GGA-PBEsol gives polar orthorhombic ZrO<sub>2</sub> (space group Pca2_1) with 3.12% of the cations replaced by Ge and 3.12% by Ce (fully relaxed, one Zr<sub>30</sub>GeCeO<sub>64</sub> special quasirandom structure (SQS), single-domain, x_1 along the long axis and x_3 along P, with P referenced to fluorite) (remark: not checked against measurements) an elastic constant C<sub>44</sub> of 77 GPa, an elastic constant C<sub>55</sub> of 73 GPa and an elastic constant C<sub>66</sub> of 108 GPa.
rev-vdW-DF2 predicts that C2H5 adsorbed on Ru(0001) precovered with 1.3 cod per nm² (1.59 nm² cell, cod: 1,5-cyclooctadiene) (remark: this method missed its lab check on clean surfaces; the clean surface's cell may differ in width) has an adsorption energy difference from the bare surface (positive if weaker) of 0.21 eV.